Computed values

Calculations on tetragonal InAu (P4/mmm) with PBEsol yield a N(E) within ~0.2 eV of EF of 0.267 states/eV per atom and an average band velocity magnitude at EF of 13.24 10⁵ m/s.
With r²SCAN+SOC, we obtain for tetragonal Ru2NbTi (P4/mmm) a N(E) within ~0.2 eV of EF of 0.670 states/eV per atom and an average band velocity magnitude at EF of 3.788 10⁵ m/s.
Calculations on trigonal Mo2Ti4CN (P-3m1) (at p = 8 GPa) with PBE yield a N(E) within ~0.2 eV of EF of 0.864 states/eV per atom.
Calculations on hexagonal ReB2 (P63/mmc) with r²SCAN+rVV10 yield a N(E) within ~0.2 eV of EF of 0.197 states/eV per atom.
Calculations on YSi2 (P6/mmm) with PBEsol yield a N(E) within ~0.2 eV of EF of 0.579 states/eV per atom and an average band velocity magnitude at EF of 6.998 10⁵ m/s.
With PBE, we obtain for monoclinic PdNiLi4As4 (C2/m) (biaxially strained by -0.5% in the (001) plane) a N(E) within ~0.2 eV of EF of 0.192 states/eV per atom.
With r²SCAN, we obtain for trigonal HfTaN (P31m) (keeping the TaNbN lattice) a N(E) within ~0.2 eV of EF of 0.336 states/eV per atom.
With PBEsol, we obtain for hexagonal TaSTe (P-6m2) a N(E) within ~0.2 eV of EF of 1.087 states/eV per atom.
Calculations on hexagonal CuNiZr (P-62m) (uniaxial strain ε = +1.5% along [1-100]) with LDA yield a N(E) within ~0.2 eV of EF of 0.729 states/eV per atom.
Calculations on Cu2Sb (P4/nmm) (-1.5% uniaxial strain along [110]) with PBEsol yield a N(E) within ~0.2 eV of EF of 0.286 states/eV per atom, a ΔE vs. the undeformed cell of 1.018 meV per atom and a uniaxial stress σ (positive in tension) of -1.461 GPa.
Calculations on orthorhombic SnInAg5Sb (Pmm2) (biaxially strained by +3% in the (001) plane) with LDA yield a N(E) within ~0.2 eV of EF of 0.274 states/eV per atom, a ΔE vs. the undeformed cell of 7.827 meV per atom and a half-trace of the in-plane stress tensor (compression negative) of 2.435 GPa.
Calculations on hexagonal TiTaSe4 (P-6m2) with LDA yield a N(E) within ~0.2 eV of EF of 0.566 states/eV per atom.